tetragonal (P42/nmc) HfO$_2$ co-doped with 6.25 at.% La and 6.25 at.% V (cation basis), fully relaxed Hf$_{28}$La$_2$V$_2$O$_{64}$ supercell, one special quasi-random structure | r2SCAN+rVV10 (remark: the tetragonal cell is distorted, and is tetragonal only on average; the cell is held, and may deform if free) | effective phonon frequency of the polar modes 219 cm⁻¹